First-principles data

Formula, Symmetry, System, Method, Remark, Average Fermi velocity [10⁵ m/s]
tetragonal In₂TiZn, "P4/mmm, no. 123", on the lattice of ScZnIn2, AM05, doubtful, 5.160
cubic GeZn₃, "Pm-3m, no. 221", -, rev-vdW-DF2, doubtful, 12.67
tetragonal AlCuNi₂, "P4/mmm, no. 123", -, WC, doubtful, 4.465
AuSnAs, P3m1, -, DFT-LDA, doubtful, 9.929